First-principles data

Compound, Symmetry, Case, Theory, Remark, Result
bcc Fe, Im-3m, "(001) surface, 12.6 Å film", GGA-PBE, -, density of states within about 0.2 eV of the Fermi energy 1.158 states/eV per atom; degree of spin polarisation around E_F -1.18 %; maximum atom-resolved spin moment 2.871 μB
Sc2AsPO8, "I-4m2, No. 119", -, rSCAN, doubtful: it includes the strain energy of another functional's geometry, "E_mix (ref. ScPO4 and ScAsO4, both I41/amd) 5.387 meV atom⁻¹"